Formula & Symmetry & Method & Result \\
\hline
Ta$_3$BC$_2$ & I4$_1$/amd & r2SCAN meta-GGA & mass per unit volume 14.25 g/cm³; energy above the convex hull of competing phases 3 meV per atom; cohesive energy (E$_{coh}$) 8.30 eV atom⁻¹; DOS(E$_F$) 0.20 per eV per atom \\
Sr2ZnO2(SeO4) & Pnma & r2SCAN meta-GGA & mass per unit volume 4.03 g/cm³; energy above the convex hull of competing phases 194 meV per atom; cohesive energy (E$_{coh}$) 4.31 eV atom⁻¹ \\
Ba3Zn3Bi4 & Pnna & r2SCAN meta-GGA & mass per unit volume 6.95 g/cm³; energy above the convex hull of competing phases 72 meV per atom; cohesive energy (E$_{coh}$) 2.62 eV atom⁻¹; DOS(E$_F$) 0.01 per eV per atom \\
Nb$_3$TiYCa$_3$O$_{12}$ & Pc & r2SCAN meta-GGA & mass per unit volume 5.02 g/cm³; energy above the convex hull of competing phases 96 meV per atom; cohesive energy (E$_{coh}$) 6.58 eV atom⁻¹; DOS(E$_F$) 0.28 per eV per atom \\